We ran HSE06 on the (110) surface of Rb2NaRhF6 (space group Fm-3m) (12.0 Å film) and found that its electron affinity is 2.55 eV. When Pt4ZnAl3 (space group #139) is calculated with PBEsol, the volume is 14.2 Å³/atom. When a Sn dopant on a Fe site (Sn_Fe) (site 2 of 2) in angelellite (Fe4As2O11) (space group #2) (sublattice concentration 1/8) is calculated with HSE06 (remark: not the ground state), the calculated widest gap near the Fermi level is 1.384 eV, the calculated gap between filled and empty levels is 0.305 eV, the net spin moment of the cell is 34 μB and the largest spin moment on one atom is 4.132 μB. When Co3NiCu10 (space group #5) is calculated with MACE-MPA-0 (machine-learned potential), the energy of formation is 0.12 eV/atom. We ran r2SCAN+rVV10+SOC on the (010) surface plane of Ta5Mo (space group #65) (6.9-Å-thick slab) and found that its calculated band gap is 0.00 eV. When a Ge dopant on an O site (Ge_O) in hexagonal HgO (sublattice concentration 1/12) is calculated with MACE-MPA-0+D3(BJ) (machine-learned potential), the substitution energy is 2.02 eV. When the (11-20) surface plane of Y3AsS2 (space group #164) (5.9-Å-thick slab) is calculated with LDA (remark: doubtful: it includes the strain energy of another functional's geometry), the surface energy is 1.43 J/m2. We ran HLE16 on PbRuTeO6 (space group #149) and found that its largest spin moment on one atom is 1.616 μB.